First-principles data

CuInPI in R3m, (11-20) slab, t_film = 14.5 Å by HSE06+D4 => electron affinity 3.66 eV